Calculated properties

| Crystal | Theory | Remark | Result |
|---|---|---|---|
| CH3CH2CH3* dissociation to CH3CH2CH2* + H* over Si-terminated HfSi(210) (lattice constants b < c < a) | harmonic transition-state theory on RPBE//rev-vdW-DF2 | - | log10 of the backward rate constant in s⁻¹ (300 °C, per site at unit coverages) 9.5; log10 of the reaction probability per collision from the gas (300 °C) -15.1 |
| SiHCH2CHCH2* dissociation into CH2CHCH2* and SiH* on the Ni/Si-terminated NiSi(111) surface | harmonic transition-state theory on RPBE//rev-vdW-DF2 | - | log10 of the backward rate constant in s⁻¹ (300 °C, per site at unit coverages) -0.1 |
| I atom transfer from adsorbed SiH3I to the Si-terminated C54-TiSi2(111) surface, leaving SiH3* | harmonic transition-state theory on optB88-vdW//rev-vdW-DF2 | the same calculation in rev-vdW-DF2 missed its lab check on barriers; it probably has a faster way to split | log10 of the backward rate constant in s⁻¹ (300 °C, per site at unit coverages) 5.0; log10 of the reaction probability per collision from the gas (300 °C) -2.4 |
| ligand dissociation Cu(P(CH3)3)* → Cu* + P(CH3)3* on the Al-terminated (001) face of θ-CuAl2 | harmonic transition-state theory on optB88-vdW//rev-vdW-DF2 | the same calculation in rev-vdW-DF2 missed its lab check on barriers; the surface itself rearranges | log10 of the backward rate constant in s⁻¹ (300 °C, per site at unit coverages) 10.1 |